DFT results

compound; system; theory; remark; result
OH-terminated amorphous SiO2 (4.1 OH nm⁻²); "reaction O-H* + HfI4 → O-HfI3* + HI at a full inhibitor layer of butylphosphonic acid (bound by BuPO3H2 + OH* → PC4H10O3* + H2O; 3.4 per nm²), less one molecule per cell,, cell footprint 1.45 nm², gas pressure set to 10 Pa"; transition-state theory on HSE06-D3(BJ)//r2SCAN+rVV10; "not checked against measurements; an unconfirmed saddle; one patch of a glass that a learned potential made; the separated products may be too high; the slab has a lower form; with estimated vibrations"; "common logarithm of the net per-site reaction rate in s⁻¹ at 150 °C, competition from other reactions ignored -3.8; common logarithm of the net per-site reaction rate in s⁻¹ at 250 °C, competition from other reactions ignored -0.6; common logarithm of the net per-site reaction rate in s⁻¹ at 350 °C, competition from other reactions ignored 1.6"
clean (0001) facet of Ru; "reaction Ru(tmm)(CO)3 → C7H5O3Ru* + H* (by C-H scission; Ru(tmm)(CO)3 = tricarbonyl(trimethylenemethane)ruthenium) at a full inhibitor layer of acetylacetone (enol) (bound by Hacac → C5H7O2* + ½ H2; 2.5 per nm²), less one molecule per cell,, cell footprint 1.57 nm², gas pressure set to 10 Pa"; transition-state theory on optB88-vdW//r2SCAN+rVV10; "not checked against measurements; from a constrained structure, not a true saddle; the rate leaves out the wait in a deeper state, so may be far too fast; the top may be a constrained point on the way into the layer; with estimated vibrations"; "common logarithm of the net per-site reaction rate in s⁻¹ at 150 °C, competition from other reactions ignored 4.1; common logarithm of the net per-site reaction rate in s⁻¹ at 250 °C, competition from other reactions ignored 3.7; common logarithm of the net per-site reaction rate in s⁻¹ at 350 °C, competition from other reactions ignored 3.1"
clean (110) facet of W; "reaction HfCp(NMe2)3 → C11H22HfN3* + H* (by C-H scission; HfCp(NMe2)3 = (cyclopentadienyl)tris(dimethylamido)hafnium) at a full inhibitor layer of butyl(dimethylamino)dimethylsilane (bound by SiMe2(nBu)(NMe2) → SiC8H20N* + ½ H2; 2.0 per nm²), less one molecule per cell,, cell footprint 1.48 nm², gas pressure set to 10 Pa"; transition-state theory on optB88-vdW//r2SCAN+rVV10; "not checked against measurements; assumes that the H is carried off; from a constrained structure, not a true saddle; the top may be a constrained point on the way into the layer; with estimated vibrations"; "common logarithm of the net per-site reaction rate in s⁻¹ at 150 °C, competition from other reactions ignored 3.7; common logarithm of the net per-site reaction rate in s⁻¹ at 250 °C, competition from other reactions ignored 1.7; common logarithm of the net per-site reaction rate in s⁻¹ at 350 °C, competition from other reactions ignored 0.4"
Si(100)-(2×1), with one OH and one H on each dimer, and every OH on the same side of the row; reaction OH* + BuSH → SBu* + H2O (BuSH = butanethiol), 1.18 nm² cell, gas at 10 Pa; transition-state theory on ωB97M-V//r2SCAN+rVV10; r2SCAN+rVV10 missed its lab check on sticking probabilities; "common logarithm of the net per-site reaction rate in s⁻¹ at 150 °C, competition from other reactions ignored -8.8; common logarithm of the net per-site reaction rate in s⁻¹ at 250 °C, competition from other reactions ignored -7.5; common logarithm of the net per-site reaction rate in s⁻¹ at 350 °C, competition from other reactions ignored -6.5; common logarithm of the net per-site reaction rate in s⁻¹ at 450 °C, competition from other reactions ignored -5.9"